We ran r²SCAN on the Ni_{Si} defect in 3C-carborundum (F-43m, cubic) (net spin 2 μB at charge 0 and 3 μB at charge -1) (remark: such values missed their lab check) and found that its spectral width of the emission at T = 0 K (e⁻ capture, initial q = 0) is 0.34 eV and its spectral width of the emission at T = 0 K (h⁺ capture, initial q = -1) is 0.31 eV.
When the reaction Ru(EtCp)(dmpd)* → Ru(cyclo[C(CHCH3)CHCHCHCH])(dmpd)* + H* on Ru(0001) precovered with 1.3 (EtCp) per nm² (1.59 nm² cell, dmpd: 2,4-dimethylpentadienyl) is calculated with harmonic transition-state theory on rev-vdW-DF2 (remark: this method missed its lab check on clean surfaces' barriers; may be too fast, as any rise to the separated fragments isn't counted), the log10(kf/s⁻¹) at 200 °C is 9.5, the log10(kf/s⁻¹) at 300 °C is 10.2 and the log10(kf/s⁻¹) at 400 °C is 10.7.